Simulation summary

chalcopyrite MgSiAs2 (space group No. 122) / Boltzmann equation in the hybrid HSE06 / share of the lattice thermal conductivity that is tunnelling between modes at 300 K by the Boltzmann equation in HSE06 0.63 % / ratio of the best direction's lattice thermal conductivity to the worst's at 300 K by the Boltzmann equation in HSE06 1.00 / lattice thermal conductivity in its worst direction at 300 K by the Boltzmann equation in HSE06 19.91 W/(m K) / mean width of the phonons, as a share of their frequency, at 300 K by the Boltzmann equation in HSE06 0.53 % / mean lattice thermal conductivity in HSE06 at 300 K 19.9 W/(m K)